{"formula": "BAs", "sg": "F-43m, cubic", "case": "(111) ISF, with 2×10²⁰ free electrons per cm³", "xc": "HSE06 on r2SCAN geometries", "remark": "not checked against measurements", "fault energy [mJ/m²]": 58.3}